According to r2SCAN meta-GGA, rhombohedral ordered Sn1.5Ge1.5N4 (R-3m) has a magnetic moment of 0.00 μB per atom.